SrCaMgSbAs in Cmc21, T/K = 300 by r2SCAN+rVV10 → percentage ratio of third-order to harmonic forces under classical thermal sampling 18, percentage contribution of four-phonon processes to the scattering of heat-carrying phonons 5, 100 × κ_C/(κ_P + κ_C) 3
NaCrF4 in P21/c, T/K = 300 by r2SCAN+U → percentage ratio of third-order to harmonic forces under classical thermal sampling 19, percentage contribution of four-phonon processes to the scattering of heat-carrying phonons 17, 100 × κ_C/(κ_P + κ_C) 27
MgSn2O5 in Cmcm, T/K = 300 by DFT (r2SCAN) → percentage ratio of third-order to harmonic forces under classical thermal sampling 14, percentage contribution of four-phonon processes to the scattering of heat-carrying phonons 9, 100 × κ_C/(κ_P + κ_C) 3
ordered Sr0.5Ca0.5Te in P4/mmm, T/K = 600 by r2SCAN+rVV10 → percentage ratio of third-order to harmonic forces under classical thermal sampling 27, percentage contribution of four-phonon processes to the scattering of heat-carrying phonons 20, 100 × κ_C/(κ_P + κ_C) 4